CaF2 [P4_2/mnm]; DFT (r2SCAN); density 2.729 g/cm³; mean distance to the nearest neighbour 2.246 Å; lattice constant a 5.165 Å; lattice constant c 3.561 Å; shortest distance from Ca to another atom 2.246 Å [expt.: CaF2 (fluorite, Fm-3m): density = 3.2 g/cm³ (specific gravity)]